Within the study of doping limits (r2SCAN+rVV10, against HSE06's band edges), Ca2MgTeSe2 (space group Immm, No. 71) is found to have a p-type pinning level E_pin − E_VBM of -0.27 eV, an upper limit of the Fermi level under n-type doping, measured down from the CBM of 0.17 eV and a max(n-type doping limit below CBM, p-type doping limit above VBM) of 0.17 eV.
Within r2SCAN+rVV10, the (101) surface plane of Tl6HgMoP8O16F16 (space group C2/m, No. 12) is found to have an E_surf of 1.1 J/m^2.
Experimentally, HgSe (F-43m) has a density of 8.25 g/cm³ (300 K) and a cohesive energy of 1.82 eV per atom (298 K). Within r2SCAN+rVV10, zinc-blende HgSe (space group F-43m) is found to have a density ρ of 8.00 g cm⁻³, a formation energy ΔEcp relative to the most competing phases of 24 meV atom⁻¹, an E_coh of 1.95 eV per atom and a density of states at the Fermi level of 0.01 per eV per atom.
As measured, Y2Si2O7 (γ, P21/c) has a bulk modulus of 112 GPa (ceramic). Within r2SCAN+rVV10, Y2Si2O7 (space group P21/m, No. 11) is found to have a bulk elastic modulus of 118 GPa.